When Ag solute at the Σ17 (530)[001] symmetrical tilt GB in bcc Mo (Mo-site substitution, d = 0.5 Å from the GB plane, GB area per solute 0.87 nm²) is calculated with DFT (r2SCAN) (remark: this method missed its lab check), the segregation energy from a substitutional site in bulk Mo (negative if bound) is -0.88 eV. We ran DFT (r2SCAN) on Ru-segregated Mo(001)/TiN(001) coincidence interface (substituting on the most compressed Mo site, one solute atom per 0.79 nm², matched at 8:9 surface cells, rotated by 45°, TiN strained by -0.7% and -0.7%) (remark: not checked against measurements; an idealized interface, with no sites tried inside the TiN) and found that its segregation energy from a substitutional site in bulk Mo (negative if bound) is -0.82 eV.